DFT results

| formula | case | functional | smallest bond length between N of the adsorbate and Ru of the surface [Å] | longest carbon-nitrogen bond length in the adsorbate [Å] | length of the N–N bond in the adsorbed state [Å] |
|---|---|---|---|---|---|
| (CH3)2NNH2 adsorbed on Ru(0001) precovered with 2.9 tmm per nm² | 1.02 nm² cell, tmm: trimethylenemethane | rev-vdW-DF2 | 2.20 | 1.47 | 1.46 |